According to PBE0-D3(BJ)//ωB97X-D3(BJ), the Al⁻ + AsH3 channel in DEA to Al(AsH3) in the gas phase (remark: not checked against measurements) has a reaction threshold energy from thermochemistry at 0 K of -0.16 eV.